Relaxed structures from a DFT study of Er on Ge's site in GeSi3 (P-4m2)

They can include metastable forms and reference structures, such as a clean host or a free molecule. Learned potentials proposed many of the starting structures, and made any amorphous part.

A periodic cell (ErGe11Si36, charge -1), relaxed in r2SCAN with forces of up to 0.14 eV/Å left:
48
Lattice="-3.8855 -7.7711 -5.4926 3.8855 -7.7711 5.4926 -7.7711 3.8855 5.4926" pbc="T T T"
Er -3.722 -7.104 -4.958
Si -5.889 -5.92 -2.764
Si -1.964 -9.792 -2.738
Si -1.962 -11.734 -1.451
Si -5.836 -7.856 -1.428
Si -1.928 -7.828 -1.432
Si -5.819 -3.951 -1.437
Si -1.952 -3.885 -1.415
Ge -3.874 -7.79 -0.044
Ge -7.787 -3.919 -0.047
Ge -3.895 -3.921 0.006
Ge -0.014 -3.837 -0.005
Si -3.859 -9.737 1.331
Si -0.002 -5.815 1.341
Si -7.769 -1.971 1.347
Si 0.021 -9.769 1.361
Si -7.811 -5.86 1.372
Si -3.893 -5.865 1.386
Si -3.881 -1.959 1.378
Si -0.014 -1.951 1.428
Si -0.008 -12.495 2.188
Si -5.788 -9.765 2.662
Si -1.933 -9.779 2.703
Si -5.852 -5.858 2.702
Si -1.937 -5.886 2.715
Si 1.917 -5.9 2.711
Si -5.832 -1.962 2.714
Si 1.946 -9.708 2.75
Si -9.647 -1.964 2.769
Si -1.945 -2.038 2.752
Si -5.856 -11.68 4.01
Si -5.808 -7.825 3.999
Si -1.947 -7.835 4.049
Si -5.841 -3.915 4.043
Si 2.054 -7.777 4.123
Si -1.976 -3.965 4.078
Si -5.856 -0.014 4.059
Ge -7.76 -7.824 5.381
Ge 0.021 -7.822 5.408
Ge -3.899 -7.798 5.453
Ge -7.763 -3.896 5.48
Ge -3.913 -3.934 5.478
Ge -0.006 -3.93 5.46
Ge -3.911 -0.035 5.464
Si -0.029 -5.893 6.826
Si -3.909 -5.871 6.874
Si -3.897 -1.978 6.864
Si -1.944 -5.855 8.197
